{"compound": "BaCrSO", "space_group": "P2_1/m, No. 11", "method": "PBEsol", "average distance from the Cr site to its 2 nearest neighbors [angstrom]": 1.874}